Within r2SCAN+rVV10, indium tin gallium oxide glass (In$_{0.39}$Sn$_{0.38}$Ga$_{0.23}$O$_{1.69}$) (remark: a learned potential made the glass; this method failed its lab check; its conductivities tend to be low) is found to have a κ$_{AF}$ at 100 K of 0.444 W m-1 K-1, a κ$_{AF}$ at 150 K of 0.588 W m-1 K-1, a κ$_{AF}$ at 200 K of 0.688 W m-1 K-1, a κ$_{AF}$ at 250 K of 0.758 W m-1 K-1, a κ$_{AF}$ at 400 K of 0.866 W m-1 K-1 and a κ$_{AF}$ at 500 K of 0.899 W m-1 K-1. Within r2SCAN+rVV10, Si$_{0.821}$C$_{0.179}$:H glass (33 at.% H, mass density 1.803 g cm⁻³) (remark: a learned potential made the glass) is found to have a Young's modulus E of 57.184 GPa, a mean coordination number (MCN) of 3.908, a mean bond length of 2.293 Å, an energy of formation from the elements of 0.159 eV atom⁻¹ and a hydrostatic pressure P of -1.466 GPa. Within r2SCAN+rVV10, ZrBaO$_x$ glass (Zr:Ba = 81:19) (remark: a learned potential made the glass) is found to have a mass density (ρ) of 5.36 g/cm^3. Within r2SCAN+rVV10, Si-Hf-Al-O-N glass (cation ratio Si:Hf:Al = 50:27:23, N/(N+O) = 0.5) (remark: a learned potential made the glass) is found to have a harmonic c$_V$ at 500 K of 0.560 J/g·K and a harmonic c$_V$ at 600 K of 0.592 J/g·K. Within HSE06, interstitial chlorine (Cl$_{i}$) in ZrSiO glass (atomic ratio Zr:Si:O = 16.7:16.7:66.7) (arithmetic mean over sites) (remark: this method missed its lab check; a learned potential made the glass) is found to have a vertical (Franck–Condon) 0 → -1 transition level above the VBM of 3.73 eV and a vertical defect level below E$_c$, charge state 0 to -1 of 1.84 eV. HfSrScO$_x$ glass (Hf:Sr:Sc = 60:35:5) was studied in r2SCAN+rVV10 (remark: a learned potential made the glass), where its harmonic c$_V$ at 100 K equals 0.144 J/g·K, its harmonic c$_V$ at 150 K equals 0.207 J/g·K, its harmonic c$_V$ at 200 K equals 0.254 J/g·K, its harmonic c$_V$ at 250 K equals 0.288 J/g·K, its harmonic c$_V$ at 300 K equals 0.312 J/g·K and its harmonic c$_V$ at 400 K equals 0.342 J/g·K. Si-Zr-Hf-Al-O-N glass (cation ratio Si:Zr:Hf:Al = 30:27:24:19, N/(N+O) = 0.31) was studied in r2SCAN+rVV10 (remark: a learned potential made the glass), where its ε$_∞$ equals 4.39 and its static dielectric constant ε$_0$ equals 17.5. Within r2SCAN, amorphous Fe64Hf19B17 (remark: a learned potential made the glass; this method failed its lab check) is found to have a phononic thermal conductivity k$_{ph}$ at 300 K of 0.57 W m-1 K-1.